First-principles data

Tl3OI [Pm-3m] by SevenNet-0 (machine-learned potential) -> lowest ω_opt(Γ) (< 0 if imaginary) -126.0 cm⁻¹
Au₅Ti [No. 189] by PBEsol+DMFT -> long-time d-shell moment in the paramagnet (maximum over sites) 0.333 μB, highest instantaneous on-site magnetic moment of the d electrons 1.680 μB, m*/m_band 1.199